{"formula": "monoclinic AlGa5PAs2Sb3", "sg": "Pm, monoclinic", "xc": "DFT-PBE", "mixing enthalpy with respect to Pm Ga6PAs2Sb3 and Pm Al6PAs2Sb3 [meV per atom]": 9.048}